DFT results

According to GFN1-xTB (tight binding), CSi$_7$ (P3m1) has a D(E) averaged from about 0.2 eV below to about 0.2 eV above E$_F$ of 0.044 states/eV per atom. At the DFT (PBE) level, W$_2$Ti (Cmmm) shows a D(E) averaged from about 0.2 eV below to about 0.2 eV above E$_F$ of 0.983 states/eV per atom. According to DFT (PBEsol), NiPd$_2$CoGe$_4$ (Pm) (-1.5% biaxial strain parallel to (001)) has a D(E) averaged from about 0.2 eV below to about 0.2 eV above E$_F$ of 0.305 states/eV per atom, an elastic strain energy of 4.714 meV per atom and an average in-plane stress (tensile positive) of -3.526 GPa. At the DFT (r2SCAN) level, Al$_5$RuW$_2$ (P4/mmm) (shear strain of +1.12% between the [100] and [001] directions) shows a D(E) averaged from about 0.2 eV below to about 0.2 eV above E$_F$ of 0.527 states/eV per atom. According to DFT (PBE), HfMoP2 (Imm2) (-2.4% uniaxial strain along [001]) (remark: doubtful) has a D(E) averaged from about 0.2 eV below to about 0.2 eV above E$_F$ of 0.180 states/eV per atom. At the DFT (r2SCAN) level, PtMoTi$_2$Si$_4$ (Pm) (+3% biaxial strain parallel to (001)) (remark: doubtful: the average over energy may be far from the value at the Fermi level itself, and can even change the other way) shows a D(E) averaged from about 0.2 eV below to about 0.2 eV above E$_F$ of 0.588 states/eV per atom. At the DFT (PBEsol) level, W$_5$Nb$_2$ (C2/m) shows a D(E) averaged from about 0.2 eV below to about 0.2 eV above E$_F$ of 0.422 states/eV per atom. According to DFT-LDA, rutile MoO$_2$ (P4$_2$/mnm) has a D(E) averaged from about 0.2 eV below to about 0.2 eV above E$_F$ of 1.137 states/eV per atom, a degree of spin polarisation around E$_F$ of 16.81 % and a maximum spin magnetic moment on a single atom of 0.453 μB. At the PW91 level, HfSi$_3$C$_2$Ge$_2$ (P3m1) (external pressure of 4 GPa) shows a D(E) averaged from about 0.2 eV below to about 0.2 eV above E$_F$ of 0.261 states/eV per atom. At the DFT (PBEsol) level, LiCuInS3 (Imm2) (at 1.5 GPa) shows a D(E) averaged from about 0.2 eV below to about 0.2 eV above E$_F$ of 0.369 states/eV per atom. At the DFT (PBE) level, rock-salt TiC (external pressure of 5 GPa) shows a D(E) averaged from about 0.2 eV below to about 0.2 eV above E$_F$ of 0.146 states/eV per atom. At the DFT (PBEsol) level, Nb$_3$ZrSi$_2$Ge$_2$ (Pmm2) (ε$_{biax}$ = +1.6% in the (001) plane, all other strains zero) shows a D(E) averaged from about 0.2 eV below to about 0.2 eV above E$_F$ of 0.565 states/eV per atom and an average in-plane stress (tensile positive) of 6.625 GPa. According to PBE+D3(BJ), WTaS$_3$Se (P3m1) has a D(E) averaged from about 0.2 eV below to about 0.2 eV above E$_F$ of 0.428 states/eV per atom. According to MS2, Ir$_2$Si (P6$_3$/mmc) has a D(E) averaged from about 0.2 eV below to about 0.2 eV above E$_F$ of 0.466 states/eV per atom. According to WC, Zr2W2C3 (R3m) (+0.5% biaxial strain in the (0001) plane) has a D(E) averaged from about 0.2 eV below to about 0.2 eV above E$_F$ of 0.456 states/eV per atom. At the WC level, NiAs-type PdTe shows a D(E) averaged from about 0.2 eV below to about 0.2 eV above E$_F$ of 0.477 states/eV per atom and a Fermi-surface average of v$_F$ of 5.974 10⁵ m/s.